| Formula | Space group | Theory | Remark | Calculated band gap Eg [eV] | experimental value |
|---|---|---|---|---|---|
| TlUOsO₆ | Imma | DFT-HSE06 | - | 1.72 | - |
| K₄Pa₃NbO₁₂ | Im3̄m | DFT-r2SCAN | - | 3.58 | - |
| WMo2Te6 | P3m1 | DFT-HSE06 | - | 1.22 | - |
| Cs₅AsS₄Br₂ | Amm2 | DFT-HSE06 | - | 3.37 | - |
| Ag2MnSiS4 | I-42m | DFT-r2SCAN | - | 1.86 | - |
| Cs₃Rb₂InI₆ | C2/m | r2SCAN+rVV10 | - | 3.65 | - |
| Li3Er2BiS6 | C2/m | DFT-HSE06 | 4f levels left out | 3.28 | - |
| YFe₄Si | Cmmm | DFT-r2SCAN | - | 0.00 | - |
| ScZrNi₂Al₄ | Amm2 | DFT-r2SCAN | - | 0.00 | - |
| La₄IrTe₃ | P2/c | DFT-HSE06 | - | 0.00 | - |
| Ba₂VS₄ | P2₁/m | DFT-HSE06 | - | 1.45 | - |
| yttrium trihydride (YH₃) | P3̄c1 | GW (G0W0 from HSE06) | - | 1.18 | band gap 2.45 eV |
| Na₂BiSnCl₈ | P2/m | DFT-HSE06 | - | 1.02 | - |
| Li(NH₃)₂Cl | C2/c | r2SCAN+rVV10 | - | 4.39 | - |
| Mg₁₂RhIn₃ | P4/mmm | DFT-r2SCAN | - | 0.00 | - |
| Pb(NH3)2Br2 | C2/m | DFT-HSE06 | - | 4.01 | - |
| RbZnIBr₂ | P2₁/m | DFT-HSE06 | - | 4.68 | - |
| C₁₃H₁₈N₂O₅ | P2₁ | r2SCAN+rVV10 | - | 3.58 | - |
| Rb₂BaZn₂S₄ | C2/m | DFT-HSE06 | - | 3.05 | - |
| Na2ScBr5 | Cmcm | r2SCAN+rVV10 | - | 3.17 | - |
| NiCoMnF₆ | P4₂nm | DFT-HSE06 | - | 4.86 | - |
| AgV₄Se₈ | F4̄3m | DFT-HSE06 | - | 0.00 | - |
| MgWF₆ | R3̄ | GW (G0W0 from r2SCAN) | - | 4.16 | - |
| IrPdSb | P4/nmm | DFT-HSE06 | - | 0.00 | - |
| SrScS₂F | P4/mmm | DFT-HSE06 | - | 2.21 | - |
| KBi(IO₃)₃(OH) | P1̄ | DFT-HSE06 | - | 4.43 | - |
| Ag₃Br₂Cl₃ | Cm | DFT-HSE06 | - | 0.39 | - |
| HfNi₅As | P4/mmm | DFT-r2SCAN | - | 0.00 | - |
| C9H10ClFO2S | P-1 | DFT-HSE06 | - | 4.91 | - |
| Gd₂Sc₂BI₅ | C2/m | DFT-HSE06 | - | 0.29 | - |
| Y2Ir4GaSi3 | P-4m2 | DFT-r2SCAN | - | 0.00 | - |
| KIrSi | P4/nmm | r2SCAN+rVV10 | - | 0.00 | - |